ZrTaC2 (Pmm2, orthorhombic), -2.25% biaxial strain in the (001) plane, other dimensions held; PBEsol; calculated energy band gap: 0.00 eV
Na2MgGeO4 (C2/m); rSCAN; calculated energy band gap: 3.48 eV
WTiS2Se2 (P3m1, trigonal); PBE+D3(BJ); average volume per atom: 19.1 A^3/atom
Ga5AlN5P (P3m1, trigonal), at 16 GPa; r2SCAN+D3(BJ); calculated energy band gap: 0.00 eV
YTaO4 (P-4m2), at 2.5 GPa; PBE; calculated energy band gap: 2.39 eV; vs lab value: YTaO4 (phase not stated) at ambient pressure: optical gap = 5.2 eV (luminescence excitation spectrum)
Sr3W2O9 (R-3c, rhombohedral); LDA; cell length a: 9.617 angstrom; unit-cell parameter c: 13.27 angstrom; ρ: 7.263 g/cc; nearest-neighbor distance averaged over all atoms: 2.046 angstrom
KTiOTe (Pmm2); PBE; magnetic moment per atom: 0.27 μB per atom
Zr2Ta2Si3Ge (Pm); PBE; electronic density of states near the Fermi level (within about 0.2 eV): 0.450 states/eV per atom
nickel phosphorus triselenide (R3, rhombohedral), +0.75% biaxial strain in the (0001) plane; TASK; largest local spin magnetic moment μ_spin: 1.397 μB
zinc-blende GaAs (F-43m), -3% biaxial strain in the (001) plane, other dimensions held; PBEsol; calculated direct band gap: 0.816 eV; vs lab value: unstrained GaAs (F-43m): band gap = 1.5 eV (300 K)
NbTiCo4 (F-43m, cubic); PBE; magnetic moment per atom: 0.12 μB per atom
Sc2Y3AlN6 (P2/m, monoclinic); PBE; average volume per atom: 12.7 A^3/atom
CoAg2Cu (Ama2, orthorhombic); PBEsol; average volume per atom: 13.9 A^3/atom
NaHgSc2Te4 (P4/mmm, tetragonal); AM05; electronic density of states near the Fermi level (within about 0.2 eV): 0.321 states/eV per atom
hexagonal diamond silicon; LDA; longitudinal sound speed in the polycrystalline material: 8.630 km s⁻¹; transverse wave speed c_T in a polycrystalline solid: 5.088 km s⁻¹; Debye characteristic temperature from elastic data: 619.1 K; vs lab value: Si (Fd-3m): longitudinal speed of sound = 8490 m/s (typical value); Si (cubic, Fd-3m): transverse speed of sound = 5.344 km/s (0 K); Si (diamond type, Fd-3m): Debye temperature = 625 K
MnZn (Pm-3m, cubic); r2SCAN; magnetic moment per atom: 1.91 μB per atom
ThPt2Ge2 (P4/nmm, tetragonal); r2SCAN+D3(BJ); average volume per atom: 18.8 A^3/atom
Pt2Ge (P63/mmc, hexagonal); WC+SOC; calculated energy band gap: 0.00 eV
ordered Sn0.125Si0.875 (R3, rhombohedral), at 6 GPa; PET-OMat-S (machine-learned potential); lowest Γ-point phonon frequency excluding acoustic modes (imaginary reported as negative): 77.66 cm-1
Tl2Ga2Se3Te (P3m1, trigonal), -2.4% uniaxial strain along [11-20]; PET-MAD-S 1.6+D3(BJ) (machine-learned potential); ΔE vs. the undeformed cell: 2.889 meV atom⁻¹; uniaxial tensile stress (negative in compression): -1.354 GPa
Ag3Cu3Sn2 (Amm2, orthorhombic), -1.6% biaxial strain in the (001) plane; PET-OMat-S (machine-learned potential); average volume per atom: 17.1 A^3/atom
Fe6Co (C2/m, monoclinic), -0.5% uniaxial strain along [001]; PBE; cell length a: 16.36 angstrom; b-axis length: 4.025 angstrom; unit-cell parameter c: 2.449 angstrom; ρ: 8.154 g/cc; nearest-neighbor distance averaged over all atoms: 2.449 angstrom; minimum first-shell distance around Co: 2.449 angstrom
Hf2NbCr2N5 (R3m, rhombohedral); LDA; cell length a: 3.066 angstrom; unit-cell parameter c: 35.97 angstrom; ρ: 10.61 g/cc; nearest-neighbor distance averaged over all atoms: 2.115 angstrom; minimum first-shell distance around Hf: 2.169 angstrom; maximum first-shell bond length around hafnium: 2.223 angstrom
Ca2HfZrO6 (P4/mmm, tetragonal), at 10 GPa; PBE; calculated energy band gap: 3.55 eV
In4P2NSb (Cm); PBEsol; calculated energy band gap: 0.00 eV
hafnium silicon selenide (P4/nmm, tetragonal); PBE+D3(BJ)-ATM+SOC (remark: without LO-TO splitting); highest optical phonon frequency at Γ: 340 cm-1
V7Fe6 (R-3m, rhombohedral), on the lattice of Ta7Fe6; PBEsol (remark: doubtful); electronic density of states near the Fermi level (within about 0.4 eV): 1.361 states/eV per atom; spin polarization near the Fermi level: 2.14 %; largest local spin magnetic moment μ_spin: 1.642 μB
Sc2Te3, sheet; r2SCAN; calculated energy band gap: 0.97 eV
Ga2Cd3SnO8 (Cm), on the lattice of Sc2Cd3SnO8; mBJ; calculated energy band gap: 1.55 eV
LiCdB2 (P-6m2, hexagonal), at 6 GPa; PBE+D3; average volume per atom: 11.4 A^3/atom
manganese chromite (F-43m, cubic), +2% biaxial strain in the (001) plane; r2SCAN; largest local spin magnetic moment μ_spin: 3.964 μB
La2ReO5 (I4/m, tetragonal), -1.5% uniaxial strain along [110]; HSE06@PBE; calculated direct band gap: 2.227 eV